DFT results

* CaZrO3 (Pnma): DFT (r2SCAN) mean Bader effective charge Q_B of Ca 1.57 e, mean Bader effective charge Q_B of Zr 2.61 e, mean Bader effective charge Q_B of O -1.39 e
* Ag2TaBr8 (P2/m): r2SCAN+rVV10 mean Bader effective charge Q_B of Ag 0.59 e, mean Bader effective charge Q_B of Ta 2.30 e, mean Bader effective charge Q_B of Br -0.43 e
* CsHg2TiI8 (P-1): r2SCAN+U+rVV10 mean Bader effective charge Q_B of Cs 0.84 e, mean Bader effective charge Q_B of Hg 0.46 e, mean Bader effective charge Q_B of Ti 1.64 e, mean Bader effective charge Q_B of I -0.43 e
* C2H4N2O4 (P-1): r2SCAN+rVV10 mean Bader effective charge Q_B of C 1.30 e, mean Bader effective charge Q_B of H 0.20 e, mean Bader effective charge Q_B of O -0.83 e, mean Bader effective charge Q_B of N -0.03 e